Computed values

[PBEsol] TiAlN2 in R-3m, (11-20) surface, 4.3 Å film: γ_surf = 3.23 J m⁻²